## ordered Mg0.125Cd0.75Zn0.125Se [I-4m2], Va_Cd^0, 32-atom simulation cell
revM11 results
largest spin moment on one atom: 0.353 μB

## YScN2 [Pmmm], neutral Y vacancy (site 1 of 2), 24-atom cell
LDA results
remark: doubtful
net spin moment of the cell: 0.411 μB
largest spin moment on one atom: 0.129 μB

## ordered Cd0.375Zn0.625O [P3m1], Al_Zn (site 5 of 5), on 1 of 15 sublattice sites
PBEsol results
substitution energy: -3.5 eV

## ZrSnSe4 [P2/c]
HSE06+D3 results
volume: 27 Å³/atom

## TiNb2Co4Ag intermetallic [C2/m]
PBEsol+DMFT results
theoretical band gap: 0.0 eV

## calcium lead bromide Ca2PbBr6 [C2/m]
rVV10 results
shear modulus (Hill average): 8.26 GPa
Young's modulus (Hill average): 21.57 GPa
Poisson's ratio (Hill average): 0.306

## titanium iridium oxide TiIrO4 [I4_1md]
LDA results
density of states within about 0.4 eV of the Fermi level: 0.431 states/eV per atom

## RhIn4 intermetallic [P4/mmm], (001) facet, 12.0 Å slab
HSE06 results
work function: 3.7 eV

## SrCaAg intermetallic [I4mm], (100) facet, 9.5 Å slab
PBEsol results
surface energy: 0.7 J/m2

## Y5PdCu4 intermetallic [P4/mmm], (110) facet, 7.3 Å slab
PBEsol results
work function: 3.3 eV

## Mg3NbFe8 [Cm]
HSEsol results
density of states within about 0.4 eV of the Fermi level: 0.513 states/eV per atom
spin polarisation near the Fermi level: -34.88 %
largest spin moment on one atom: 2.969 μB

## Mg2Zr3Pd3 intermetallic [P6_3/mcm]
rSCAN results
density of states within about 0.4 eV of the Fermi level: 0.757 states/eV per atom

## ordered ZrNi2In0.5Ga0.5 [P-3m1], (10-10) facet, 3.6 Å slab
PBEsol results
work function: 3.8 eV

## zirconium niobium nitride Zr4NbN4 [I4/m], (100) facet, 10.6 Å slab
r²SCAN results
work function: 2.4 eV

## HfAl intermetallic, (110)-oriented film, around 12 Å in thickness
r²SCAN+rVV10 results
density of states within about 0.2 eV of the Fermi level: 0.839 states/eV per atom

## lithium calcium hafnium fluoride Li2CaHfF8 [I-4], Cl_F (next to 1 Hf and 1 Li), on 1 of 32 sublattice sites
HSE06 results
substitution energy: 3.3 eV